Computed values

At the r²SCAN level, Ba2AuGe3 in Fmmm shows a DOS at the Fermi level (SOC included) of 0.15 per eV per atom.
According to r²SCAN, Sr2AuSn3 in Cm has a DOS at the Fermi level (SOC included) of 0.51 per eV per atom.
At the r²SCAN level, Ba2Au3Zn4In in #115 shows a DOS at the Fermi level (SOC included) of 0.48 per eV per atom.
According to r²SCAN+rVV10, Ca11Bi10 in #139 has a DOS at the Fermi level (SOC included) of 0.18 per eV per atom.
At the r²SCAN level, V2IrSi in Immm shows a DOS at the Fermi level (SOC included) of 0.57 per eV per atom and a cohesive energy with SOC of 5.68 eV/atom.
According to r²SCAN, Ba2Pt in #136 has a DOS at the Fermi level (SOC included) of 0.35 per eV per atom.
At the r²SCAN level, Hf3Se in I-4 shows a DOS at the Fermi level (SOC included) of 0.62 per eV per atom.
At the r²SCAN level, Hf4CuAu in #123 shows a DOS at the Fermi level (SOC included) of 0.39 per eV per atom.
According to r²SCAN, Sr4Ta3O10 in #139 has a DOS at the Fermi level (SOC included) of 0.22 per eV per atom.
At the r²SCAN level, Fe4Ir5Ga in #123 shows a DOS at the Fermi level (SOC included) of 0.29 per eV per atom.
According to r²SCAN, Y2AgAu3Ga4 in #115 has a DOS at the Fermi level (SOC included) of 0.43 per eV per atom.
At the r²SCAN level, KNa6Au4 in P-6m2 shows a DOS at the Fermi level (SOC included) of 0.38 per eV per atom.
At the r²SCAN level, Li2PuAu2Sb2 in #166 shows a DOS at the Fermi level (SOC included) of 0.39 per eV per atom.
According to r²SCAN, TaPd6Sb in P4/mmm has a DOS at the Fermi level (SOC included) of 0.62 per eV per atom.
According to r²SCAN, Sr2Ir5Ge4 in #69 has a DOS at the Fermi level (SOC included) of 0.38 per eV per atom.
At the r²SCAN level, Ba2CaAuO6 in #225 shows a DOS at the Fermi level (SOC included) of 0.81 per eV per atom.
At the r²SCAN+rVV10 level, Cs3Np3SnSe8 in #166 shows a DOS at the Fermi level (SOC included) of 0.32 per eV per atom.
At the r²SCAN level, Hf2Co in #12 shows a DOS at the Fermi level (SOC included) of 0.74 per eV per atom and a cohesive energy with SOC of 5.76 eV/atom.
According to r²SCAN, TaNi4Pd in #216 has a DOS at the Fermi level (SOC included) of 0.54 per eV per atom.
At the r²SCAN level, HfFeZn2 in Cmcm shows a DOS at the Fermi level (SOC included) of 0.61 per eV per atom and a cohesive energy with SOC of 3.45 eV/atom.
According to r²SCAN, Ta4ZnAlC2 in #187 has a DOS at the Fermi level (SOC included) of 0.40 per eV per atom and a cohesive energy with SOC of 6.81 eV/atom.
At the r²SCAN level, Ca6Rh2Pt in #71 shows a DOS at the Fermi level (SOC included) of 0.57 per eV per atom and a cohesive energy with SOC of 3.55 eV/atom.
At the r²SCAN level, Sc4GeTe2S in #10 shows a DOS at the Fermi level (SOC included) of 0.41 per eV per atom.
According to r²SCAN, Zr5PdSb3 in #193 has a DOS at the Fermi level (SOC included) of 0.61 per eV per atom.